r2SCAN ΔSCF on r2SCAN+rVV10 geometries run on aminated monoclinic HfO2(001), with 3.8 bridging NH2 and 3.8 bridging OH per nm², O atom (in CO2; bonded to C, and to 2 Hf of the surface) of reacted CO2 (turned into CH2NO2 (with NH2 from the slab, on Hf)), coverage 0.95 per nm² (remark: its lab check passed, but had no case like this; the surface is metastable, as it has a lower form; other products may be lower) finished: core-level O 1s binding energy (from the vacuum level of the adsorbate-free surface, calibrated to one measured line) = 536.84 eV, core-level O 1s binding-energy shift (relative to the substrate's own line) = 2.13 eV, initial-state part of the O 1s shift (relative to the substrate's own line) = 1.07 eV, final-state (screening) part of the O 1s shift (relative to the substrate's own line) = 1.06 eV
PBEsol ΔSCF on r2SCAN+rVV10 geometries run on (101)-oriented α-cristobalite SiO₂ with a single-silanol surface concentration of 4.9 × 10¹⁴ cm⁻², surface O atom (bonded to Si, and to Ga of the adsorbate; 0.3 Å below the adsorbate-free surface's top heavy atom) beside the adsorbed product of the step O-Ga(NMe2)2* + H → O-Ga(NMe2)* + HNMe2 (earlier: Ga(NMe2)3 monomer binds at O-H and loses NMe2 as HNMe2), adsorbed at an areal density of 0.61/nm² (remark: its lab check passed, but had no case like this; the product may have lower forms) finished: core-level O 1s binding energy (from the vacuum level of the adsorbate-free surface, calibrated to one measured line) = 536.53 eV, core-level O 1s binding-energy shift (relative to the substrate's own line) = -1.41 eV
r2SCAN ΔSCF on r2SCAN+rVV10 geometries run on hydroxyl-terminated wurtzite ZnO(0001) with bridging OH at a surface density of 5.6 nm⁻², surface O atom (bonded to H and Zn, and to Hf of the adsorbate; donating an H bond to O; 0.6 Å above the adsorbate-free surface's top heavy atom) beside the adsorbed product of the step O-H* + Hf(NMe2)4 → O-Hf(NMe2)3* + HNMe2, adsorbed at an areal density of 0.92/nm² (remark: its lab check passed, but had no case like this; the slab has an unscreened polarization field; the slab's own field lowers the top's lines by roughly 0.2 eV against the substrate's; the product may have lower forms) finished: core-level O 1s binding energy (from the vacuum level of the adsorbate-free surface, calibrated to one measured line) = 534.35 eV, core-level O 1s binding-energy shift (relative to the substrate's own line) = 1.08 eV, initial-state part of the O 1s shift (relative to the substrate's own line) = 0.09 eV
PBEsol ΔSCF on r2SCAN+rVV10 geometries run on surface-hydroxylated m-ZrO₂(1̄11) (4.5 OH_br/nm²), surface O atom (bonded to 2 Zr; accepting an H bond from N; 0.4 Å below the adsorbate-free surface's top heavy atom) beside reacted Hf(NEt2)4 (turned into C16H41HfN4 (with H from the slab, on O)), adsorbed at an areal density of 0.56/nm² (remark: its lab check passed, but had no case like this; other products may be lower) finished: core-level O 1s binding energy (from the vacuum level of the adsorbate-free surface, calibrated to one measured line) = 533.80 eV, core-level O 1s binding-energy shift (relative to the substrate's own line) = -1.03 eV
HSE06 ΔSCF on r2SCAN+rVV10 geometries run on amorphous InGaZnO4 with 6.9 OH per nm², O atom (in C2H7O3Sn; bonded to C and Sn, and to In of the surface) of the adsorbed product of the step O-Sn(OMe)3* + H2O → O-Sn(OH)(OMe)2* + MeOH (earlier: Sn(OMe)4 monomer binds at O-H and loses OMe as MeOH), coverage 0.86 per nm² (remark: its lab check passed, but had no case like this; one small patch, and a learned potential made the glass; the surface is metastable, as it has a lower form; the product may have lower forms) finished: core-level O 1s binding energy (from the vacuum level of the adsorbate-free surface, calibrated to one measured line) = 536.61 eV, core-level O 1s binding-energy shift (relative to the substrate's own line) = 2.08 eV
PBEsol ΔSCF on r2SCAN+rVV10 geometries run on bare TiO₂ rutile (110) surface, surface O atom (bonded to H and 2 Ti; level with the adsorbate-free surface's top heavy atom) beside reacted hexafluoroacetylacetone (enol) (split into C5HF6O2 (on Ti) and H (on O)), adsorbed at an areal density of 0.87/nm² (remark: its lab check passed, but had no case like this; other products may be lower) finished: core-level O 1s binding energy (from the vacuum level of the adsorbate-free surface, calibrated to one measured line) = 537.23 eV, core-level O 1s binding-energy shift (relative to the substrate's own line) = 1.11 eV
PBEsol ΔSCF on r2SCAN+rVV10 geometries run on hydroxylated α-Al₂O₃(0001) slab carrying 15.3 bridging OH groups per square nanometer of surface, O atom (in C4H10AlO4; bonded to C and Al; accepting an H bond from O) of the adsorbed product of the step O-AlMe(OiPr)* + O3 → O-Al(OiPr)(OOOMe)* (earlier: AlMe2(OiPr) monomer binds at O-H and loses Me as CH4), adsorbed at an areal density of 0.73/nm² (remark: its lab check passed, but had no case like this; the product may have lower forms) finished: core-level O 1s binding energy (from the vacuum level of the adsorbate-free surface, calibrated to one measured line) = 534.89 eV, core-level O 1s binding-energy shift (relative to the substrate's own line) = 0.55 eV
r2SCAN ΔSCF on r2SCAN+rVV10 geometries run on hydroxylated hexagonal La₂O₃(0001) (10.0 OH/nm²), surface O atom (bonded to 2 H and 2 La; donating an H bond to F, donating an H bond to O; 0.1 Å above the adsorbate-free surface's top heavy atom) beside reacted HF (split into F (on La) and H (on O)), adsorbed at an areal density of 0.83/nm² (remark: its lab check passed, but had no case like this; one of several forms of this termination; the surface is metastable, as it has a lower form; other products may be lower; a little less sure, as it converged slowly) finished: core-level O 1s binding energy (from the vacuum level of the adsorbate-free surface, calibrated to one measured line) = 536.28 eV